DFT results

PET-OMat-S (machine-learned potential) predicts that LiCd3 in Pm-3m has a bulk modulus of 36 GPa. PET-OMat-S (machine-learned potential) predicts that Fe2PtNi5 in Pmmm has a bulk modulus of 172 GPa.